Simulation summary

crystal & symmetry & functional & theoretical bandgap [eV] \\
\hline
TaAl2 & Cmcm & HSEsol & 0.00 \\